First-principles data

hexagonal MnSn (10-11) in P6/mmm, thickness t = 4.2 Å by r²SCAN (remark: doubtful) -> mean density of states in a window of roughly ±0.2 eV centred on EF 0.519 states/eV per atom, DOS spin polarization near EF 19.38 %
CaLaPd2As2 in P-3m1, (11-20) surface, 4.3 Å film by GGA-PBEsol -> mean density of states in a window of roughly ±0.2 eV centred on EF 1.188 states/eV per atom
tetragonal Sc4AgCu (110) in P4/mmm, thickness t = 9.1 Å by GGA-PBEsol -> mean density of states in a window of roughly ±0.2 eV centred on EF 1.391 states/eV per atom, largest on-site spin moment 0.000 Bohr magnetons
tetragonal Pd2NiAu (110) in P4/mmm, thickness t = 5.9 Å by HSE (remark: doubtful: the cells may be in different spin or electronic states, so their differences needn't come from the stated change) -> mean density of states in a window of roughly ±0.2 eV centred on EF 0.250 states/eV per atom, DOS spin polarization near EF -28.16 %
orthorhombic Ca3MgIn (001) in Cmcm, thickness t = 10.9 Å by HSE -> mean density of states in a window of roughly ±0.2 eV centred on EF 0.490 states/eV per atom
tetragonal FeRh4 in I4/mmm by HSE (remark: not the ground state) -> mean density of states in a window of roughly ±0.2 eV centred on EF 0.676 states/eV per atom, DOS spin polarization near EF -12.55 %, largest on-site spin moment 3.612 Bohr magnetons
trigonal Sr2YS3 (11-20) in P-3m1, thickness t = 8.1 Å by r²SCAN -> mean density of states in a window of roughly ±0.2 eV centred on EF 0.356 states/eV per atom
Ca3MgIn4 in P4/mmm, (110) surface, 5.3 Å film by GGA-PBEsol (remark: doubtful: the cells may differ in a second way, such as a distortion that only some of them made, so their differences needn't come from the stated change) -> mean density of states in a window of roughly ±0.2 eV centred on EF 0.548 states/eV per atom
trigonal CuSnSb (11-20) in P3m1, thickness t = 10.1 Å by mTASK -> mean density of states in a window of roughly ±0.2 eV centred on EF 0.325 states/eV per atom
Zr5Ti4Ir4 in I4/m, (101) surface, 11.9 Å film by MS1 -> mean density of states in a window of roughly ±0.2 eV centred on EF 1.030 states/eV per atom
orthorhombic Yb3Co (100) in Pnma, thickness t = 7.1 Å by GGA-PBEsol -> mean density of states in a window of roughly ±0.2 eV centred on EF 7.996 states/eV per atom
tetragonal Fe4NiAl5 (110) in P4/mmm, thickness t = 8.1 Å by BEEF-vdW -> mean density of states in a window of roughly ±0.2 eV centred on EF 0.769 states/eV per atom, DOS spin polarization near EF -44.32 %, largest on-site spin moment 2.081 Bohr magnetons
tetragonal Ti4NbN4 (100) in I4/m, thickness t = 10.0 Å by r2SCAN+rVV10 -> mean density of states in a window of roughly ±0.2 eV centred on EF 0.527 states/eV per atom
orthorhombic LaZnGe2 in Cmcm by MS-B86bl -> mean density of states in a window of roughly ±0.2 eV centred on EF 0.341 states/eV per atom
tetragonal BaMg2Si2 (100) in I4/mmm, thickness t = 11.5 Å by MVS (remark: doubtful) -> mean density of states in a window of roughly ±0.2 eV centred on EF 0.301 states/eV per atom
hexagonal Sc3Ru2IrAl3 (10-10) in P-62m, thickness t = 11.7 Å by N12 -> mean density of states in a window of roughly ±0.2 eV centred on EF 0.488 states/eV per atom